Computed values

low-density a-InGaZnO₄ model with ρ = 5.24 g·cm⁻³, In atom (neighbours O at 2.12, 2.14, 2.16, 2.18, 2.26 and 2.42 Å; nearest metal In at 3.16 Å; 4.45 Å from the defect) at an O vacancy (charge +1; the missing O was bonded to 1 In, 1 Ga and 1 Zn; nearest metals In at 1.8 Å, Zn at 2.1 Å, Ga at 2.8 Å, In at 3.0 Å and Ga at 3.3 Å) by LAK on r2SCAN geometries (remark: a learned potential made the glass; this form is never the stable one in HSE06) -> s-orbital spin population in the atom's PAW sphere 0.002 electrons, p spin population ρp inside the atom's PAW sphere 0.000 electrons, d-orbital spin population in the atom's PAW sphere 0.000 electrons
Ga₂O₃ in the amorphous phase, O atom (neighbours Ga at 1.80 Å (which has 4 O), Ga at 1.89 Å (4 O), Ga at 2.22 Å (4 O); 2.21 Å from the defect) at an O vacancy (charge +1; the missing O was bonded to 3 Ga; nearest metals Ga at 1.5 Å, Ga at 1.8 Å, Ga at 2.3 Å, Ga at 3.2 Å and Ga at 3.3 Å) by LAK on r2SCAN geometries (remark: a learned potential made the glass; this form is never the stable one in HSE06) -> s-orbital spin population in the atom's PAW sphere 0.006 electrons, p spin population ρp inside the atom's PAW sphere 0.059 electrons
amorphous oxide with a metal composition of In:Ga:Zn = 4:2:3, In atom (neighbours O at 2.09, 2.12, 2.21, 2.23 and 2.26 Å; H at 2.04 Å; nearest metal Ga at 3.01 Å; 2.04 Å from the defect) at interstitial H (charge 0; as H on metal; nearest metals Zn at 1.8 Å, In at 2.0 Å, Zn at 3.1 Å, In at 3.1 Å and Zn at 3.1 Å) by r2SCAN (remark: a learned potential made the glass; the structure isn't a minimum in HSE06; this form is never the stable one in HSE06) -> s-orbital spin population in the atom's PAW sphere -0.001 electrons, p spin population ρp inside the atom's PAW sphere 0.014 electrons, d-orbital spin population in the atom's PAW sphere 0.016 electrons
gallium zinc oxide (amorphous, 1 Ga per 1 Zn), Ga atom (neighbours O at 1.82, 1.83, 1.88 and 1.91 Å; nearest metal Zn at 3.03 Å; 4.11 Å from the defect) at an O vacancy holding one H (charge 0; as H on metal; the missing O was bonded to 1 Ga and 3 Zn; nearest metals Zn at 2.0 Å, Zn at 2.0 Å, Ga at 2.0 Å, Zn at 2.1 Å and Zn at 3.6 Å) by HSE06 on r2SCAN geometries (remark: a learned potential made the glass; this form is never the stable one in HSE06) -> s-orbital spin population in the atom's PAW sphere 0.003 electrons, p spin population ρp inside the atom's PAW sphere 0.005 electrons, d-orbital spin population in the atom's PAW sphere 0.002 electrons
amorphous oxide with a metal composition of In:Ga:Zn = 1:3:2, In atom (neighbours O at 2.13, 2.17, 2.28, 2.29 and 2.30 Å; nearest metal Ga at 3.08 Å; 1.85 Å from the defect) with the most spin in its sphere at an O vacancy (charge +1; the missing O was bonded to 2 In and 2 Zn; nearest metals In at 1.9 Å, In at 2.3 Å, Zn at 2.3 Å, Zn at 2.4 Å and Zn at 3.4 Å) by LAK on r2SCAN geometries (remark: a learned potential made the glass; this form is never the stable one in HSE06) -> s-orbital spin population in the atom's PAW sphere 0.128 electrons, p spin population ρp inside the atom's PAW sphere 0.064 electrons, d-orbital spin population in the atom's PAW sphere -0.001 electrons